First-principles data

1. substrate-free ZrO2 film 8 cation layers thick, cut parallel to the (-101) plane of the monoclinic P21/c crystal, each face with 1 O exchanged for NH per 35 Å²: r2SCAN+rVV10 (remark: not checked against measurements) surface energy σ (mean of both faces, relative to the crystal and free NH3 and H2O at 0 K) 2.1 J m-2, relative energy ΔE with the bulk m-phase (P21/c) and isolated NH3 and H2O at 0 K as reference states 592.8 meV per cation, energy per O-to-NH exchange on the clean film by reaction with NH3 and loss of H2O (products minus reactants) 1.090 eV
2. perovskite BaTiO3, (001) film at -1% biaxial strain, space group Cm, pseudocubic axes a ≤ b, single domain at 0 K and fixed strain: r2SCAN+rVV10 with PBEsol's Born charges and ε∞ (remark: this method missed its lab check; functionals give different space groups; the cell is polar, so this may be a frozen ferroelectric's response) effective dielectric constant perpendicular to the film plane over a ±1 MV/cm field range 29.1, field-induced polarization perpendicular to the film at 1 MV/cm, for the stiffer field polarity 2.38 μC cm⁻², electrostatic energy density stored at 1 MV/cm in the dielectrically stiffer direction along the film normal 1.17 J/cm³
3. the reaction CH3CHCH2* → CH2CHCH2* + H* on Ni(111): r2SCAN+rVV10//rev-vdW-DF2 (remark: the same calculation in rev-vdW-DF2 missed its lab check) activation energy from the adsorbed reactant 0.58 eV, Ea,app (from the gas-phase reactant) -0.73 eV
4. α-cristobalite SiO2(101) with 4.9 single silanols per nm², recoil ejection of Si(OH) from the surface, one run with Si(OH) recoiling as a unit at an initial 25.19 eV along the outward normal, bound to the surface by 3 Si–O bonds, its Si starting 1.59 Å below the uppermost atom, 1.63 nm² supercell at 0 K: r2SCAN molecular dynamics highest force resisting detachment of Si(OH) from the surface 12.16 eV/Å, vertical displacement of Si(OH) at maximum force 1.03 angstrom, emission angle θ with respect to the surface normal as the Si(OH) comes clear 34 degrees, lateral kinetic energy of Si(OH) as it clears the surface 1.07 eV, rovibrational kinetic energy of Si(OH) as it clears the surface 1.15 eV, kinetic energy in the slab upon escape of the Si(OH) species 2.78 eV
5. a-InGaZnO (In:Ga:Zn = 3:1:2), O atom (bonded to 3 In and 1 Ga; 3.34 Å from the defect) at an O vacancy holding two H (charge +2; as one H on metal and a hydroxyl; the missing O was bonded to 2 In, 1 Ga and 1 Zn; nearest metals In at 2.0 Å, In at 2.2 Å, Ga at 2.2 Å, Zn at 2.9 Å and Ga at 3.4 Å): r2SCAN (remark: not checked against measurements; a learned potential made the glass; without the cell's charged background, about 0.2 eV higher per unit of positive charge; with the core hole its sign may differ) O 1s binding energy shift in the initial-state approximation, relative to the O mean in the pristine film 0.43 eV, O 1s binding energy shift without final-state effects, relative to the same atom in the absence of the defect -0.03 eV
6. CH3C(O)OOH + SiH3(GeH3) → CH3COOH + SiH3(OGeH3) (in water), 1 molar in pure water, molecules treated as undissociated, explicit solvent omitted: ωB97M-V/SMD//B3LYP-D4 (remark: checked against only a few measurements) G(products) − G(reactants) at 25 °C -430.6 kJ mol⁻¹, electronic reaction energy -435.8 kJ mol⁻¹
7. the aqueous equilibrium [Ni(H2O)6]²⁺ + C6H4NO2⁻ ⇌ [Ni(C6H4NO2)(H2O)4]⁺ + 2 H2O, ligand, in any protonation state: picolinate: ωB97M-V/C-PCM//B3LYP-D4 with no outer waters (remark: the same calculation in ωB97M-V/SMD missed its lab check) log K for binding at 25 °C 18.1
8. interstitial H near the interface of amorphous HfO2 on amorphous SiO2, 4.0 Å into the amorphous SiO2 from interface 2, bonded to 1 O at charge +1, bonded to 1 Si at charge -1: r2SCAN (remark: one site in one model; a metastable level in HSE06; includes a wider rearrangement of the stack; its depth differs with its charge; the same calculation in HSE06 missed its lab check) Fermi level above the amorphous HfO2 VBM at which charge states 0 and -1 have equal formation energy 2.14 eV
9. 4H-SiC (P63mc), W on Si's site, in its lowest form at each charge: DD-r2SCAN (remark: not checked against measurements) minimum principal component of the elastic dipole tensor, charge state +2, Fermi level at the valence band maximum (positive for expansion) -1.2 eV, middle principal elastic dipole moment at charge +2, Fermi level at VBM (sign convention: positive expands the crystal) 12.7 eV, maximum principal elastic dipole, charge +2, EF − E_VBM = 0 (positive for expansion) 12.7 eV
10. R3m InGaZnO4 with 25% of the Zn atoms replaced by Nb (3.1×10²¹ cm⁻³), gallium and zinc occupying different crystal layers, neutral dopant superlattice, r2SCAN cell parameters of the undoped host, SOC excluded: LAK on r2SCAN geometries (remark: the same calculation in HSE06 missed its lab check) Drude effective mass in the c direction of the dopant-free host with the same number of electrons in rigid bands 0.960 m_e, optical effective mass normal to c of the undoped host at the same electron density in the rigid-band approximation 0.555 m_e
11. HCOOH adsorbate on a bare α-Al2O3(0001) slab, non-dissociative adsorption, θ = 0.73 nm⁻²: ωB97M-V//r2SCAN+rVV10 (remark: at best metastable, as a reacted form is lower in r2SCAN+rVV10) adsorption energy (negative if bound) -1.53 eV
12. N on O's site in a stack of amorphous HfO2 between TaN(001) electrodes, 2.1 Å from the outermost electrode layer at interface 1, site with 3 Hf + 1 Ta nearest neighbours, areal density 8.0×10¹³ cm⁻²: LAK (remark: one site in one model) number of electrons the electrode gains from the defect, from Bader analysis -0.38, charge state of the N atom by Bader charge partitioning -1.80 e
13. bixbyite diindium trioxide (Ia-3), P_O center, charge +1, atom: In with 4 O at 2.09 to 2.18 Å and 1 P at 2.34 Å, 2.3 Å from the defect: r2SCAN net Bader charge on In in the ground state 1.63 e, shift in the QTAIM atomic charge of In from its value in the defect-free crystal -0.30 e
14. F2 adsorbed on bare monoclinic HfO2(-111), coverage 0.76 per nm², reacted: split into 2 × F (on Hf), 1 F-F bond opened: RPBE-D3//r2SCAN+rVV10 (remark: not checked against measurements) energy of reactive adsorption from the gas phase, negative for exothermic adsorption -3.19 eV
15. amorphous indium zinc oxide (In:Zn = 1:3) with self-trapped holes forming a peroxide defect of charge +2, on atoms within a few Å of an O site at the top of the valence band, originally bonded to Zn at 1.96 Å, Zn at 2.03 Å, In at 2.17 Å, In at 2.18 Å, Fermi level at the conduction band minimum, against the perfect film: HSE06 (relaxed in HSE06) (remark: a learned potential made the glass; not checked against measurements, and a related check on crystals missed; one site in one model) formation energy in charge state +2 2.51 eV
16. amorphous In-Ga-Zn oxide (In:Ga:Zn = 4:2:3), In atom (neighbours O at 2.08, 2.08, 2.16, 2.19 and 2.22 Å; nearest metal In at 3.07 Å), defect-free, quenched sample 1: LAK ΔSCF on r2SCAN geometries (remark: not checked against measurements; a learned potential made the glass) XPS chemical shift ΔEb of the In 3d level relative to its mean in the defect-free film 0.24 eV